Si-H cleavage by OH⁻(aq) in SiH₂F-H, 3 further explicit waters, etchant at 1 mol/L, associative path | ωB97M-V/C-PCM//B3LYP-D4 (remark: this method missed its lab check) | ΔG‡ at 25 °C (maximum rise in G from the reactants or any prior minimum) 57.8 kJ mol⁻¹ | common logarithm of the transition-state theory (TST) rate per bond per second in 1 molar etchant at 25 °C 2.7
Si–O bond scission in aqueous Si(OH)₃-OSi(OH)₃, a molecular model of SiO₂, by H2O with the aid of H₃PO₄, 3 further explicit waters, etchant at 1 mol/L, associative path | PBE0-D3(BJ)/SMD//B3LYP-D4 (remark: this method missed its lab check; a lower path may exist) | ΔG‡ at 25 °C (maximum rise in G from the reactants or any prior minimum) 99.6 kJ mol⁻¹ | common logarithm of the transition-state theory (TST) rate per bond per second in 1 molar etchant at 25 °C -4.7
aqueous cleavage of the Si-O bond of Si(OSi(OH)3)F2-OSi(OH)3 (a cluster model of SiO2) by H3PO4, 3 further explicit waters, etchant at 1 mol/L, associative path | LC-ωPBE-D3(BJ)/SMD//B3LYP-D4 (remark: this method missed its lab check) | ΔG‡ at 25 °C (maximum rise in G from the reactants or any prior minimum) 43.4 kJ mol⁻¹ | common logarithm of the transition-state theory (TST) rate per bond per second in 1 molar etchant at 25 °C 5.2
Si–Si bond cleavage by HF in water at the (100)-like Si(OH)₂-Si edge site of the H-terminated Si10 cage cluster, 3 further explicit waters, etchant at 1 mol/L, associative path | ωB97M-V/C-PCM//B3LYP-D4 (remark: this method missed its lab check; the vibrations don't confirm a saddle) | ΔG‡ at 25 °C (maximum rise in G from the reactants or any prior minimum) 71.0 kJ mol⁻¹ | common logarithm of the transition-state theory (TST) rate per bond per second in 1 molar etchant at 25 °C 0.4
Ge–Cl bond-breaking reaction of Ge(OH)₃-Cl with water in the aqueous phase, 3 further explicit waters, in pure water, associative path | r2SCAN-D4/SMD//B3LYP-D4 (remark: this method missed its lab check) | ΔG‡ at 25 °C (maximum rise in G from the reactants or any prior minimum) 19.6 kJ mol⁻¹ | log10 of the per-bond transition state theory rate in s⁻¹ at 25 °C in pure H2O 9.4
aqueous cleavage of the Si-O bond of Si(CH(CH3)2)(OH)2-OSiH3 (a cluster model of a low-k film or a silane's monolayer) by acid hydrolysis with H3O⁺, 3 further explicit waters, etchant at 1 mol/L, associative path | PBE0-D3(BJ)/SMD//B3LYP-D4 (remark: this method missed its lab check; probably too high, as the hydronium must stay beside the bond) | ΔG‡ at 25 °C (maximum rise in G from the reactants or any prior minimum) 96.5 kJ mol⁻¹ | common logarithm of the transition-state theory (TST) rate per bond per second in 1 molar etchant at 25 °C -4.1
HF₂⁻ attack on a Si(OSiH₃)₃-OH cluster representing SiO₂ with Si–O bond rupture in aqueous medium, 3 further explicit waters, etchant at 1 mol/L, associative path | ωB97M-V/SMD//B3LYP-D4 (remark: this method missed its lab check) | ΔG‡ at 25 °C (maximum rise in G from the reactants or any prior minimum) 46.6 kJ mol⁻¹ | common logarithm of the transition-state theory (TST) rate per bond per second in 1 molar etchant at 25 °C 4.6 | Eyring log(k2/M⁻¹ s⁻¹) per bond at 25 °C and infinite dilution 4.6
cleavage of the Ge–O bond in Ge(OH)₃-OH by aqueous H₃PO₄, 3 further explicit waters, etchant at 1 mol/L, associative path | LC-ωPBE-D3(BJ)/SMD//B3LYP-D4 (remark: this method missed its lab check) | ΔG‡ at 25 °C (maximum rise in G from the reactants or any prior minimum) 39.6 kJ mol⁻¹ | common logarithm of the transition-state theory (TST) rate per bond per second in 1 molar etchant at 25 °C 5.8
Si–Si bond rupture in aqueous medium with HF₂⁻ as the etching species (silicon represented by the cluster Si(SiH₃)₂(OH)–SiH₃), 4 further explicit waters, etchant at 1 mol/L, an alternative to the lowest path found, associative path | r2SCAN-D4/SMD//B3LYP-D4 (remark: this method missed its lab check) | ΔG‡ at 25 °C (maximum rise in G from the reactants or any prior minimum) 72.7 kJ mol⁻¹
Si–Si bond rupture in aqueous medium with HF₂⁻ as the etching species (silicon represented by the cluster SiH₂(OH)–SiH₂SiH₃), 3 further explicit waters, etchant at 1 mol/L, associative path | ωB97M-V/SMD//B3LYP-D4 (remark: this method missed its lab check) | ΔG‡ at 25 °C (maximum rise in G from the reactants or any prior minimum) 53.1 kJ mol⁻¹ | common logarithm of the transition-state theory (TST) rate per bond per second in 1 molar etchant at 25 °C 3.5 | Eyring log(k2/M⁻¹ s⁻¹) per bond at 25 °C and infinite dilution 3.5
aqueous-phase Ge–H bond breaking by the HF₂⁻ ion in Ge(GeH₃)(OH)₂-H (a molecular model of germanium), 3 further explicit waters, etchant at 1 mol/L, an alternative to the lowest path found, direct path with no adduct | LC-ωPBE-D3(BJ)/SMD//B3LYP-D4 (remark: this method missed its lab check; ωB97M-V's barriers for Ge and SiGe are far above those from measured etch rates) | ΔG‡ at 25 °C (maximum rise in G from the reactants or any prior minimum) 125.9 kJ mol⁻¹
aqueous cleavage of the Si-N bond of SiF3-N(SiH3)2 (a cluster model of silicon nitride) by NH2OH (by its O), 3 further explicit waters, etchant at 1 mol/L, associative path | ωB97M-V/C-PCM//B3LYP-D4 (remark: this method missed its lab check; ωB97M-V's Si-N barriers are far below those from measured etch rates) | ΔG‡ at 25 °C (maximum rise in G from the reactants or any prior minimum) 57.8 kJ mol⁻¹ | common logarithm of the transition-state theory (TST) rate per bond per second in 1 molar etchant at 25 °C 2.7
silicon nitride wet-etch step in which aqueous H₃O⁺ breaks the Si-N bond of the model cluster Si(OH)₃-NHSi(OH)₃ by acid hydrolysis, 3 further explicit waters, etchant at 1 mol/L, associative path | LC-ωPBE-D3(BJ)/SMD//B3LYP-D4 (remark: this method missed its lab check; ωB97M-V's Si-N barriers are far below those from measured etch rates) | ΔG‡ at 25 °C (maximum rise in G from the reactants or any prior minimum) 44.1 kJ mol⁻¹ | common logarithm of the transition-state theory (TST) rate per bond per second in 1 molar etchant at 25 °C 5.1
H₂F₃⁻ attack on a Si(GeH₃)(OH)₂-GeH₃ cluster representing SiGe with Si–Ge bond rupture in aqueous medium, 3 further explicit waters, etchant at 1 mol/L, associative path | PBE0-D3(BJ)/SMD//B3LYP-D4 (remark: this method missed its lab check; ωB97M-V's barriers for Ge and SiGe are far above those from measured etch rates) | ΔG‡ at 25 °C (maximum rise in G from the reactants or any prior minimum) 52.9 kJ mol⁻¹ | common logarithm of the transition-state theory (TST) rate per bond per second in 1 molar etchant at 25 °C 3.5
aqueous cleavage of the Si-O bond of Si(OH)3-OPO(OH)2 (a cluster model of phosphosilicate glass) by HF with H3O⁺, 3 further explicit waters, etchant at 1 mol/L, its parts already together, associative path | PBE0-D3(BJ)/SMD//B3LYP-D4 (remark: this method missed its lab check) | ΔG‡ at 25 °C (maximum rise in G from the reactants or any prior minimum) 33.4 kJ mol⁻¹ | log10 of the per-bond transition state theory rate in s⁻¹ at 25 °C with 1 M preformed etchant complex 6.9
the aqueous cleavage of the Si-O bond of Si(OH)3-OSiH3 (a cluster model of SiO2) by F⁻, 3 further explicit waters, etchant at 1 mol/L, associative path | LC-ωPBE-D3(BJ)/SMD//B3LYP-D4 (remark: this method missed its lab check) | ΔG‡ at 25 °C (maximum rise in G from the reactants or any prior minimum) 68.0 kJ mol⁻¹ | common logarithm of the transition-state theory (TST) rate per bond per second in 1 molar etchant at 25 °C 0.9